Calculated properties

We ran r²SCAN ΔSCF on r²SCAN+rVV10 geometries on a Ge atom (in GeH3; bonded to 3 H, and to 4 Cu of the surface) of reacted GeH4 (split into GeH3 (on Cu) and H (on Cu)) on bare Cu(100) slab (0.99 nm⁻² coverage) (remark: not checked against measurements; a 3p hole stands in for the 3d one; other products may be lower) and found that its core-level Ge 3d5/2 binding-energy shift (relative to Ge bonded to 4 H in gaseous GeH4, after adding the adsorbate-free surface's work function) is -2.67 eV, its initial-state part of the Ge 3d5/2 shift (relative to Ge bonded to 4 H in gaseous GeH4, after adding the adsorbate-free surface's work function) is 0.86 eV and its final-state (screening) part of the Ge 3d5/2 shift (relative to Ge bonded to 4 H in gaseous GeH4, after adding the adsorbate-free surface's work function) is -3.53 eV.
When the reactant complex of the gas-phase ligand exchange Co(tmeda)Cl2 + Zn(C2H5)2 → Co(tmeda)(C2H5)Cl + Zn(C2H5)Cl (quartet; tmeda: tetramethylethylenediamine) is calculated with ωB97X-D3(BJ), the entropy at 298 K and 1 bar relative to the separated reactants is -191.0 J/(mol K), the Cl-Zn distance (additional bond between the two reactants) is 2.94 Å, the Cl-Zn Mayer bond order (additional bond between the two reactants) is 0.14, the total Hirshfeld charge on the first reactant's atoms is 0.22 e and the net spin population on the first reactant's atoms is 2.98.
We ran r²SCAN on HSE06 geometries on a nearest-neighbor Al_{Hf}–Zr_{Hf} pair in baddeleyite-type HfO2 (charge 0, spin 1/2, about C1 symmetry, nucleus: O with 3 Hf at 2.04 to 2.17 Å, 2.74 Å from the atom with the most spin) (remark: a lower, rearranged state exists) and found that its quadrupole coupling eQVzz/h of ¹⁷O is 1.13 MHz and its net spin on the atom (in its Voronoi cell) is 0.054 electrons.
When the point defect Nb_{Zr} in ferroelectric orthorhombic ZrO2 is calculated with r²SCAN with HSE06 band edges (remark: less sure for a partly filled d or f shell; the carriers may be the host's own; a charge may not be stable; the host's gap may be too narrow; this method missed its lab check), the transition level above valence band (-1/-4) is 5.12 eV and the transition level below conduction band (-1/-4) is 0.38 eV.
We ran HSE on P replacing the dangling-bond Si (backed by two Si and one O) near HfSiO4 on Si(001) (0.7 Å deep in Si, interface 1, top HfSiO4/Si(001) interface) (remark: one site in one model; one charge is only metastable; this method missed its lab check) and found that its transition level above valence band of Si (0/-1) is 1.77 eV, its transition level above valence band of Si (0/-2) is 1.47 eV and its transition level above valence band of Si (-1/-2) is 1.17 eV.
When C on O's site next to Cl on O's site in beta-Ga2O3 (C2/m) (charge 0, spin 1/2, on the O site with 3 Ga at a mean 1.91 Å and the O site with 4 Ga at a mean 2.01 Å, about Cs symmetry, nucleus: Ga with 4 O at 1.95 to 2.14 Å, 1 C at 1.97 Å and 1 Cl at 2.48 Å, 1.97 Å from the atom with the most spin, mean of 2 alike) is calculated with PBEsol on HSE06 geometries (remark: this charge is never the stable one; the isotropic part lacks core polarization), the isotropic ⁶⁹Ga hyperfine coupling a is -89.1 MHz and the axial ⁶⁹Ga hyperfine coupling b (A∥ = a + 2b) is 4.31 MHz.
We ran DD-PBE0 on HSE06 geometries on a nearest-neighbor C_{Si}–Zr_{Si} pair in alpha-quartz SiO2 (charge +1, spin 1/2, about C1 symmetry, nucleus: O with 1 Si at 1.68 Å, with the most spin) and found that its isotropic ¹⁷O hyperfine coupling a is -53.9 MHz, its axial ¹⁷O hyperfine coupling b (A∥ = a + 2b) is -137 MHz, its quadrupole coupling eQVzz/h of ¹⁷O is -15.9 MHz and its net spin on the atom (in its Voronoi cell) is 0.939 electrons.
We ran r²SCAN molecular dynamics on one impact of a neutral 5 eV F atom on Si(100)-(2×1), with one F on each dimer atom (incident along the normal, aimed at a point 0.1 Å from the highest Si atom, on a line that passes 0.59 Å from F 1.5 Å above the top and 0.10 Å from Si at the top, slab at 0 K, depths below the host's highest atom, negative above it) (remark: the total energy wasn't well conserved; one trajectory, not a mean) and found that its kinetic energy of the slab (at 1.2 fs) is 0.00 eV, its kinetic energy of the slab (at 9.9 fs) is 0.00 eV, its kinetic energy of the slab (at 18.8 fs) is 0.07 eV, its kinetic energy of the slab (at 32.9 fs) is 3.25 eV, its kinetic energy of the slab (at 48.7 fs) is 3.17 eV and its kinetic energy of the slab (at 66.1 fs) is 3.65 eV.
When initially clean β-Si3N4(10-10) with 1.5 N/nm² replaced by Br (3 Br per N) (surface unit cell of 1.32 nm²) is calculated with r²SCAN+rVV10 (remark: a rebuilt layer, which a real surface needn't reach), the number of broken back bonds in the cell is 6.
We ran PBEsol ΔSCF on r²SCAN geometries on a nearest-neighbor Si_{Ga}–Te_{P} pair in cubic GaP (charge 0, atom: Si with 3 P at 2.29 Å and 3 Ga at 2.91 to 2.92 Å, part of the defect) (remark: such values missed their lab check; one k-point can split like atoms by about 0.3 eV; the frozen core may make Si's shifts 10 to 20% too large) and found that its core-level Si 2p binding-energy shift (relative to Si on Ga's site at charge +1) is -1.61 eV.
When the point defect La_{Zr} in ordered Hf0.5Zr0.5O2 (Pc, #7) (total magnetic moment 2 μB for q = +1 and 1 μB for q = 0) is calculated with DD-r²SCAN (remark: the same atoms are lower as another defect; the host also self-traps holes; such values missed their lab check), the vertical photoionization energy (hole release from charge +1) is 2.29 eV.
We ran r²SCAN on HSE06 geometries on C on Al's site next to Mg on Al's site in alpha-Al2O3 (R-3c) (charge +3, spin 3/2, about C1 symmetry) (remark: the ground state is unsure) and found that its net spin on all the Al atoms is -0.06 electrons, its net spin on all the C atoms is 0.01 electrons, its net spin on all the Mg atoms is 0.00 electrons and its net spin on all the O atoms is 3.05 electrons.
When Sn substituting for Ru at the Σ3 (111)[1-10] symmetric tilt grain boundary in CsCl-type RuAl (1.62 solute atoms per nm²) is calculated with r²SCAN (remark: not checked against measurements; the solute's site lies off the boundary plane), the segregation energy from the same sort of site in bulk RuAl (negative if bound) (most stable site) is -0.03 eV.
We ran LAK with a full core hole on r²SCAN geometries on the mean spectrum of 8 random O atoms in amorphous InGaZnO_x (In/Ga/Zn molar ratio 2/1/3) (defect-free quenched configuration #1, spectral broadening 1 eV, measured ZnO peak used as the energy calibration standard) (remark: not checked against measurements; a learned potential made the glass) and found that its peak cross-section of the O K-edge absorption (1st of 2 peaks) is 0.97 Mb and its peak cross-section of the O K-edge absorption (2nd of 2 peaks) is 0.68 Mb.
When atomic hydrogen adsorbed on iridium (111) with chlorine preadsorbed at 7.8 atoms/nm² (1.03 nm² surface supercell) is calculated with rev-vdW-DF2 (remark: the search may have missed a lower arrangement of the layer), the shortest bond from adsorbate H to surface Ir is 1.59 Å.
We ran LAK on r²SCAN geometries on a Ga atom (bonded to 4 O at 1.80 to 1.89 Å) (the higher in coupling of 2 such) in amorphous ternary oxide containing gallium and zinc in a mole ratio of 5 to 1 (pristine, quenched model 4) (remark: such values missed their lab check; a learned potential made the glass) and found that its quadrupole coupling C_Q of ⁷¹Ga is 17.1 MHz.